We ran DFT (LDA) on the point defect Ag_Rh in hexagonal BaRh₂In₉ (P6/mmm) (1 in 4) and found that its mean density of states in a window of roughly ±0.4 eV centred on E_F is 0.394 states/eV per atom.
When a neutral Pt vacancy (site 2 of 4) in HfPt9Sn2 (P4/mmm) (24-atom cell) is calculated with DFT-PBEsol (remark: doubtful: the average over energy may be far from the value at the Fermi level itself, and can even change the other way), the mean density of states in a window of roughly ±0.4 eV centred on E_F is 0.329 states/eV per atom.
When the point defect Pd_Au in tetragonal Be₁₂Au (I4/mmm) (1 in 4) is calculated with N12, the mean density of states in a window of roughly ±0.4 eV centred on E_F is 0.214 states/eV per atom.
We ran r2SCAN+rVV10 on the neutral point defect V_Mn in rhombohedral Ta₂Mn₃Ge (R-3m) (24-atom cell) and found that its mean density of states in a window of roughly ±0.4 eV centred on E_F is 0.772 states/eV per atom, its spin polarisation near the Fermi level is 4.19 %, its cell spin magnetic moment is 16.87 Bohr magnetons and its maximum site-projected spin moment is 2.398 Bohr magnetons.
We ran HSEsol on the point defect O_N (site 3 of 6) in trigonal Ta₅W₂CN₆ (P3m1) (4.17% O) and found that its mean density of states in a window of roughly ±0.4 eV centred on E_F is 0.230 states/eV per atom.
We ran N12 on the neutral point defect Hᵢ in rhombohedral ScV₂AlO₆ (R3) (40-atom cell) and found that its mean density of states in a window of roughly ±0.4 eV centred on E_F is 0.455 states/eV per atom, its spin polarisation near the Fermi level is 98.80 %, its cell spin magnetic moment is 17 Bohr magnetons and its maximum site-projected spin moment is 1.985 Bohr magnetons.
When the neutral point defect v_S (site 6 of 10) in triclinic V₃S₅ (P1) (32-atom cell) is calculated with DFT-PBEsol, the mean density of states in a window of roughly ±0.4 eV centred on E_F is 0.441 states/eV per atom, the spin polarisation near the Fermi level is 14.28 %, the cell spin magnetic moment is 0.574 Bohr magnetons and the maximum site-projected spin moment is 0.682 Bohr magnetons.
When the neutral point defect V_Nb (next to 8 Nb) in cubic Nb₃Mo (Fm-3m) (32-atom cell) is calculated with optB86b-vdW, the mean density of states in a window of roughly ±0.4 eV centred on E_F is 1.094 states/eV per atom.